Computed values

* Ru (elemental ruthenium) (space group P63/mmc), off-center N_Ru: PBEsol + defect scattering theory Tr(Δρ0)/(3c) (c → 0) 8.94 μΩ cm per at.%
* NbSi2 (space group P6222), Pt on Si's site: PBEsol + defect scattering theory (remark: not checked against measurements) Tr(Δρ0)/(3c) (c → 0) 63.0 μΩ cm per at.%